| formula | space group | case | method | remark | substitution energy [eV] |
|---|---|---|---|---|---|
| Mo5B3 | Fmmm | C_B defect (10-fold site), 1-in-12 replacement | r²SCAN | - | 2.03 |
| Na2AgSbBr6 | R3 | Te_Br defect (site 1 of 2), 1-in-24 replacement | GGA-PBEsol | doubtful | 2.12 |
| SrGe2O5 | C2/c | Ga substituting for Ge (6-fold site), 1 in 8 | LDA | doubtful: it includes the strain energy of another functional's geometry | 1.11 |
| Zr2CoGa | P21/m | Mo substituting for Zr (16-fold site), 1 in 16 | SevenNet-l3i5 (machine-learned potential) | - | 0.77 |
| Rb2H2SeO2Cl4 | Cmc21 | N_O defect (3-fold site), 1-in-8 replacement | GGA-PBEsol | doubtful: the cell's symmetry or starting geometry may have kept it from a lower structure | 4.75 |
| Fr2ScTlBr6 | Fm-3m | Cl substituting for Br, 1 in 24 | r²SCAN | - | -0.38 |
| Ni8Ge | I4/mmm | Cu substituting for Ni (next to 1 Ge and 11 Ni), 1 in 24 | GGA-PBEsol | - | 0.17 |
| La5Ru2Ga | Fmmm | Lu_La defect (site 1 of 3), 1-in-20 replacement | HSE | - | -0.24 |
| Sr2Bi2O5 | P21/c | Zn substituting for Bi, 1 in 8 | MS1 | doubtful: it includes the strain energy of another functional's geometry | 1.31 |
| MgTiAuAg | F-43m | Ni_Ag defect, 1-in-8 replacement | HSE | - | -0.26 |
| PdSe6Br2 | P-1 | S_Br defect, 1-in-6 replacement | TM | doubtful: it includes the strain energy of another functional's geometry | 1.08 |
| Al6N5P | P31m | C_P defect, 1-in-6 replacement | GGA-PBEsol | - | 2.26 |